Simulation summary

At the dielectric-dependent range-separated hybrid r2SCAN level, 1T-HfS$_{2}$ (monolayer, free-standing), defect: Na adatom shows a preferred charge state when the Fermi level lies at the middle of the band gap of 1 e, a maximum stable charge state of 1 e and a most negative stable charge state of 0.00 e.

At the HSE06 level, an adatom of Cl on free-standing monolayer 2H-MoS2 shows a preferred charge state when the Fermi level lies at the middle of the band gap of 0.00 e, a maximum stable charge state of 1 e and a most negative stable charge state of -1 e.

According to r2SCAN+rVV10, Pd adatom on a freestanding 2H-MoTe$_{2}$ monolayer has a preferred charge state when the Fermi level lies at the middle of the band gap of 0.00 e.

According to dielectric-dependent range-separated hybrid r2SCAN, tin atom replacing molybdenum in a free-standing 2H-MoSe$_{2}$ monolayer has a preferred charge state when the Fermi level lies at the middle of the band gap of 0.00 e, a maximum stable charge state of 1 e and a most negative stable charge state of -2 e.